With r2SCAN, we obtain for an H atom (of a hydroxyl; nearest O at 0.976 and 2.03 Å; its O has Ga at 2.04 Å (which has 5 O), In at 2.26 Å (5 O), In at 2.42 Å (6 O)) at interstitial H (charge +1; as a hydroxyl; nearest metals Ga at 2.5 Å, In at 2.8 Å, In at 2.9 Å, In at 3.0 Å and In at 3.0 Å) in low-density a-InGaZnO4 (ρ = 4.75 g/cm³) (remark: such values missed their lab check, which had only other elements; a learned potential made the glass; includes a lasting rearrangement of the glass) a ²H quadrupolar coupling constant (C_Q) of 0.263 MHz and an electric-field-gradient (EFG) asymmetry η of 0.04. With r2SCAN, we obtain for monoclinic HfO2 (P21/c) (polar-phase (111) in-plane lattice, ε_∥ = 0%, this phase in its lowest-energy epitaxial orientation) (remark: not checked against measurements; the monoclinic phase is strongly distorted) a calculated bandgap energy of 5.14 eV. With LDA on r²SCAN+rVV10 geometries, we obtain for a polar o-phase (Pca21) ZrO2 (010) film with 3 layers of metal ions and vacuum on both sides (polar axis [001], no adsorbates) (remark: not checked against measurements) an E(parent bulk) − E(monoclinic P21/c bulk) of 40.1 meV per cation. With transition-state theory on HSE06-D3(BJ)//r²SCAN+rVV10, we obtain for the reaction [C4H8O]* + Mo(CO)6 → [C4H8O]Mo(CO)5* + CO at a full inhibitor layer of butanal (bound by butanal → C4H8O*; 0.9 per nm²) on a-Si3N4 with 4.3 NH2/nm² and 4.3 NH/nm² (at a gas pressure of 10 Pa, in a 1.16 nm² simulation cell) (remark: not checked against measurements; a higher saddle may lie on the way; from a constrained structure, not a true saddle; its edge-sharing tetrahedra may be unusually reactive; one patch of a glass that a learned potential made; the separated products may be too high; the slab has a lower form; with estimated vibrations) a log10 of the net rate per site in s⁻¹ at 150 °C, ignoring competing reactions of -24.6, a log10 of the net rate per site in s⁻¹ at 250 °C, ignoring competing reactions of -19.9 and a log10 of the net rate per site in s⁻¹ at 350 °C, ignoring competing reactions of -16.8. With r²SCAN+rVV10//rev-vdW-DF2, we obtain for the (111) surface of CuAl2 (space group I4/mcm) (outer planes as cut: Cu2/Al/Al2/Al at depths of 0.0/0.2/0.8/1.4 Å, axes: 6.0 × 6.0 × 4.9 Å) (remark: not checked against measurements; in this method the crystal is unstable against its neighbouring phases) an E_surf (at mid-range chemical potentials) of 1.77 J/m². With HISS, we obtain for a Se vacancy near the interface of amorphous HfO2 on monolayer WSe2 (1.6 Å into the monolayer WSe2 from interface 1) (remark: one site in one model; the same calculation in HSE06 missed its lab check) a 0/-1 transition energy above the valence-band top of single-layer WSe2 of 1.04 eV and a -1/-2 transition energy above the valence-band top of single-layer WSe2 of 1.73 eV. With r2SCAN, we obtain for substitutional Pd paired with the H interstitial in diamond cubic elemental silicon (space group Fd-3m) (charge +1, Cs symmetry, local vibrational mode: the 2nd highest of 2, mainly a stretch of Si-H) (remark: less sure, as it changed much in a smaller cell) a mode kinetic energy fraction on the defect H of 0.96, a fraction of the mode's kinetic energy on a Si atom 1.63 Å from the defect's H atom of 0.04 and an angle between ⟨100⟩ and the displacement of the defect H atom of 27 deg. With HSE06-D3(BJ)//r²SCAN+rVV10, we obtain for the reaction BH3(g) → BH2* + H* (dissociative adsorption; BH2 goes to the Ge atom and H to the Si atom) at the two atoms of one dimer (bare Si and bare Ge) on 2×1-reconstructed clean Si(001) (2.36 nm² surface cell) (remark: not checked against measurements) an adsorption energy of the reactant before it reacts (negative values mean binding) of -1.80 eV. Calculations on an As-for-Si substitution paired with a C-for-Si substitution in alpha-quartz silicon(IV) oxide (space group P3221) (charge +1, C1 symmetry, local vibrational mode: the highest of 2) with HSE06 at r²SCAN's lattice (remark: its lab check passed, but had no case like this) yield a harmonic frequency ω of 1556 1/cm. With rev-vdW-DF2, we obtain for 1L-WS2 on 1L-MoS2 (antiparallel, AbA CbC) (sites lettered from the bottom, anions in capitals, strained to a common lattice, in an applied vertical field D/ε0, positive upward, atoms held fixed, steps are vacuum above minus below, without the applied field's own drop) (remark: not checked against measurements) a potential jump in a 2 V/nm applied perpendicular field of 2116.4 mV. Calculations on antipolar o-Hf0.5Zr0.5O2 (Pbca) with Ge substituted at 6.25% of the cation sites (in-plane lattice fixed to the polar phase's (001) plane at -2% biaxial strain, most stable orientation of this phase, one Hf15Zr15Ge2O64 special quasirandom structure) with PBEsol (remark: not checked against measurements) yield a ΔE vs. polar Pca21 film of -10.8 meV per formula unit. With r²SCAN+rVV10//rev-vdW-DF2, we obtain for the reaction Ti(N(CH3)2)2* → Ti(CH3NCH2)(N(CH3)2)* + H* on Si-terminated TiSi(210) (axes b < c < a) (remark: the same calculation in rev-vdW-DF2 missed its lab check; the barrier may be too low, as DFT didn't follow the whole path) a forward barrier E_a,fwd, referenced to the adsorbed reactant of 0.73 eV.